DFT results

NaU3O5S3 (#189); r²SCAN; minimum uranium–oxygen bond distance d_min: 2.08 angstrom; minimum uranium–sulfur bond distance d_min: 2.60 angstrom; minimum sodium–sulfur bond distance d_min: 2.76 angstrom
Pb2CuO2BrCl (#8); r2SCAN+rVV10; minimum copper–oxygen bond distance d_min: 1.88 angstrom; minimum lead–oxygen bond distance d_min: 2.33 angstrom; minimum copper–chlorine bond distance d_min: 2.61 angstrom; minimum copper–bromine bond distance d_min: 2.77 angstrom